DFT results

KRh5P3 (P4/nmm); r2SCAN; shear modulus G: 27 GPa; Young's modulus: 69 GPa
Y4GaTe3 (P2/c); PBEsol; shear modulus G: 35 GPa; Young's modulus: 89 GPa
Mg7GeV15O31(OH) (P1); r2SCAN+U; shear modulus G: 65 GPa; Young's modulus: 172 GPa
delafossite CuCoO2; r2SCAN; shear modulus G: 78 GPa; Young's modulus: 207 GPa
Cs6Pb5GaBr18 (P-1); r2SCAN+rVV10; shear modulus G: 7 GPa; Young's modulus: 18 GPa
LiTa3N4 (Pm-3m); r2SCAN; shear modulus G: 193 GPa; Young's modulus: 484 GPa
TaMoO5 (C2/c); r2SCAN+U; shear modulus G: 92 GPa; Young's modulus: 240 GPa
La2Pt6Si (P-3m1); r2SCAN; shear modulus G: 49 GPa; Young's modulus: 133 GPa
Ge3Se2S (P3m1); r2SCAN+rVV10; shear modulus G: 27 GPa; Young's modulus: 66 GPa
Y2GeO5 (C2/c); r2SCAN; shear modulus G: 53 GPa; Young's modulus: 131 GPa
Cs10Si4Te2Se (Cm); r2SCAN+rVV10; shear modulus G: 6 GPa; Young's modulus: 15 GPa
Ta41Sb8Se8 (P4/mmm); r2SCAN; shear modulus G: 26 GPa; Young's modulus: 70 GPa
KNiBO3 (P213); r2SCAN+U; shear modulus G: 25 GPa; Young's modulus: 68 GPa
Co28Al (I-43m); r2SCAN; shear modulus G: 69 GPa; Young's modulus: 187 GPa
Zn5InTe6 (R3m); r2SCAN; shear modulus G: 21 GPa; Young's modulus: 55 GPa
CaV3O4 (Pmma); r2SCAN+U; shear modulus G: 95 GPa; Young's modulus: 238 GPa
PdSb2 (Pa-3); r2SCAN; shear modulus G: 37 GPa; Young's modulus: 99 GPa
BaRu2P2 (I4/mmm); r2SCAN; shear modulus G: 52 GPa; Young's modulus: 133 GPa
Sr3Cu2Mo4O16 (P-1); r2SCAN+U; shear modulus G: 22 GPa; Young's modulus: 56 GPa
Th2N (R-3m); r2SCAN; shear modulus G: 37 GPa; Young's modulus: 94 GPa
Sc5Os2O12 (C2/m); r2SCAN; shear modulus G: 52 GPa; Young's modulus: 143 GPa
Y3IrO (Cmcm); r2SCAN; shear modulus G: 41 GPa; Young's modulus: 108 GPa
Ag12Cd5HfSn5TcTe12Se12 (C2); r2SCAN+rVV10; shear modulus G: 11 GPa; Young's modulus: 30 GPa
Mg2Ti5ReN8 (Immm); r2SCAN; shear modulus G: 180 GPa; Young's modulus: 440 GPa